Computed values

C1 Ca1 Ge1 O1 (space group P3m1) by DFT (PBEsol) (remark: without LO-TO splitting) -> highest Γ-point phonon frequency 771 cm⁻¹